Formula  Space group  Method  Result
Be2RaAsP  Cmcm  PET-MAD-S 1.6 (machine-learned potential)  shear modulus (VRH average) 36.98 GPa; polycrystalline Young's modulus (Hill) 90.75 GPa; maximum zone-centre vibrational frequency of the computational cell 543.6 cm⁻¹; mixing enthalpy with respect to I4/mmm RaBe2P2 and I4/mmm RaBe2As2 -4.554 meV atom⁻¹; Poisson's ratio ν_H in the Hill approximation 0.227; aggregate compressional wave velocity V_P 4.258 km s⁻¹
Al4Ti2Sc  I4/mmm  PET-MAD-S 1.6 (machine-learned potential)  shear modulus (VRH average) 61.63 GPa; polycrystalline Young's modulus (Hill) 150.8 GPa; elastic stiffness coefficient c11 176.0 GPa; elastic stiffness coefficient c12 66.16 GPa; elastic stiffness coefficient c13 57.21 GPa; elastic stiffness coefficient c33 120.0 GPa